Computed values

HSE06+D3(BJ)-ATM gives the (110) facet of Sc$_3$InN$_4$ in P4/mmm, tetragonal (film thickness 4.6 Å) an ionization energy of 4.30 eV.
hybrid DFT (HSE06) gives InGa$_3$AlAs$_5$ in P1, triclinic a calculated largest spacing between adjacent energy levels near the Fermi level of 1.018 eV and a calculated electronic gap between occupied and empty levels of 1.018 eV.